{"compound": "B1 Bi1 O3", "space_group": "No. 186", "method": "r²SCAN+rVV10", "magnetic moment [μB/atom]": 0.0}
{"compound": "KMn2Cl6", "space_group": "Pc", "method": "DFT-r2SCAN", "magnetic moment [μB/atom]": 1.0}
{"compound": "Cs2HgSnTe4", "space_group": "I-42m", "method": "DFT-r2SCAN", "magnetic moment [μB/atom]": 0.0}
{"compound": "Ca1 P2 Rh4", "space_group": "No. 65", "method": "DFT-HSE06", "calculated band gap [eV]": 0.0}